Calculated properties

According to DFT-PBE, α-quartz SiO2 (P3221) has an energy relative to the C2 structure of -30.51 meV/atom.